Calculated properties

[DFT (r2SCAN)] ZrFeCo2 [R-3m, rhombohedral]: states at the Fermi level per eV per atom of its element (Zr 4d) = 1.04, states at the Fermi level per eV per atom of its element (Fe 3d) = 0.60, states at the Fermi level per eV per atom of its element (Co 3d) = 0.92
[r2SCAN+U] Ba2MnHfO6 [Fm-3m, cubic]: electron density of states mass = 13 m_e, effective density of conduction states at 300 K = 1.2e+21 per cm³, distance to the next conduction band of its spin = 0.00 eV, hole mass = 2.2 m_e, hole density of states mass = 6.9 m_e, effective density of valence states at 300 K = 4.5e+20 per cm³